Ce2AgAuGe2 (cerium silver gold germanide) (space group P3m1)
functional: MACE-MPA-0 (machine-learned potential)
formation energy per atom: -0.62 eV per atom

NbMoTe4 (niobium molybdenum telluride) (space group P-3m1), under biaxial strain of +2% in the (0001) plane, other dimensions fixed
functional: HSE06
calculated bandgap: 0.00 eV